First-principles data

Q: What does DFT (r2SCAN) give for Ca3K2Ge8 (space group P1)?
A: The density is 3.42 g/cm³ and the cohesive energy is 3.32 eV/atom.

Task: estimate the DFT (PBE) result for Ag2O (space group Pmmm).
Answer: density 8.56 g/cm³, energy above competing phases 101 meV/atom, cohesive energy 2.71 eV/atom and states at Fermi level 0.27 per eV per atom
Experimentally, Ag2O (Pn-3m) has a cohesive energy of 849.32 kJ/mol (enthalpy of atomisation at 298.15 K). Experimentally, Ag2O (cubic, Pn-3m) has a density of 7.14 g/cm³ (289.65 K).

Q: What does DFT (r2SCAN) give for Ta2BaRb2O7 (space group I4/mmm)?
A: The density is 7.03 g/cm³, the energy above competing phases is -43 meV/atom and the cohesive energy is 6.25 eV/atom.

Task: estimate the r²SCAN+U result for MgNiO2 (space group Fd-3m).
Answer: density 5.18 g/cm³ and energy above competing phases 9 meV/atom

Task: estimate the hybrid DFT (HSE06) result for Pb4Ba3Te5Se2 (space group R-3m).
Answer: calculated band gap 1.50 eV

Task: estimate the PBE linear response result for PtNi2Fe (space group P4/mmm) (transition: Curie).
Answer: Curie-Weiss temperature by linear response 643 K and magnon bandwidth by linear response 151 meV

Q: What does r²SCAN+U give for VCrCs2Cl6 (space group P4_2/mcm)?
A: The volume is 26.3 Å³/atom.

Task: estimate the r²SCAN+rVV10 result for AlB3O6 (aluminium metaborate) (space group P-1).
Answer: formation energy -2.74 eV/atom

Task: estimate the DFT (PBE) result for tetragonal indium(II) telluride.
Answer: density 5.99 g/cm³, energy above competing phases 54 meV/atom, cohesive energy 2.66 eV/atom and states at Fermi level 0.034 per eV per atom
As measured, it has a density of 6.29 g/cm³ (tetragonal).

Q: What does PET-MAD corrected by r²SCAN give for TiSi5O12 (space group I-4) (temperature: 1200)?
A: The mean linear thermal expansion from 300 K to 1200 K in dynamics under a potential corrected by DFT is -3.3 10⁻⁶/K, the largest less least expansion among the cell's axes, from 300 K to 1200 K, in dynamics under a potential corrected by DFT is 0.5 10⁻⁶/K and the size of the mean linear thermal expansion from 300 to 1200 K is 3.3 10⁻⁶/K.

Task: estimate the HSE06+D3 result for ScSiTe3 (space group R-3).
Answer: volume 28.2 Å³/atom

Q: What does r²SCAN+U give for NiBaCsO3 (space group P2_1/m)?
A: The net magnetic moment is 0.00 μB/atom.

Task: estimate the PBEsol+DMFT at 600 K, paramagnetic result for Fe3AgO6 (space group P6_3/mcm) (double counting: following, kelvin: 600).
Answer: paramagnet's largest lasting local moment along one axis by DMFT 4.7 μB and largest instantaneous local moment along one axis by DMFT 4.69 μB

Task: estimate the r²SCAN+U result for VCrF6 (space group R-3).
Answer: density 3.75 g/cm³

Q: What does r²SCAN+rVV10 give for FeRbTe2 (space group Cccm)?
A: The density is 4.90 g/cm³ and the cohesive energy is 3.30 eV/atom.

Q: What does PBE+U give for VNiLiF7 (space group C2)?
A: The volume is 11.8 Å³/atom.